Computed values

- Ta2Co2Al in P4/mbm: r²SCAN log moment slope with log volume 3.43, hydrostatic bulk modulus 199 GPa
- Ga4Cu2PdSr in R-3m: r²SCAN energy of formation -0.36 eV/atom
- AuPd2Mn2 in C2/m: r²SCAN field gradient Vzz (Mn) 0.62 ×10²¹ V/m², field gradient's asymmetry (Mn) 0.41, quadrupole coupling size (Mn) 4.96 MHz, highest NQR line (Mn) 1.44 MHz, field gradient Vzz (Pd) -1.77 ×10²¹ V/m², field gradient's asymmetry (Pd) 0.36
- NpPbCa2O6 in R3: r2SCAN+U energy of formation -2.82 eV/atom
- AuY4PSe2 in P2/m: r²SCAN elastic constant (C11) 125 GPa, elastic constant (C12) 43.0 GPa, elastic constant (C13) 62.2 GPa, elastic constant (C22) 137 GPa, elastic constant (C23) 60.1 GPa, elastic constant (C33) 111 GPa
- Pt2AgB2 in I4/mmm: r²SCAN interband ε2 (3 eV) 17, interband ε2 (5 eV) 7.5
- Zr2Mg2Sc3 in Cmmm: r²SCAN permittivity at 633 nm (ε1) -2.4, permittivity at 633 nm (ε2) 21
- LaCo4P12 in Im-3: r²SCAN mean Bader charge (La) 1.61 e, mean Bader charge (Co) 0.16 e, mean Bader charge (P) -0.19 e